{"formula": "Rb2Te2", "sg": "P-62m", "xc": "r²SCAN", "no": 1.766, "index of refraction for c-polarized light": 2.400}